Calculated properties

1. otherwise H-covered Ge(001)-2×1, reaction Ga(C2H5)3(g) → Ga(C2H5)2* + C2H5* (dissociative adsorption) at the two atoms of one dimer (bare Ge and bare Ge), 2.56 nm² cell: r²SCAN+rVV10 formed Ga-Ge bond length in the final state (FS) 2.44 Å, formed C-Ge bond length in the final state (FS) 1.98 Å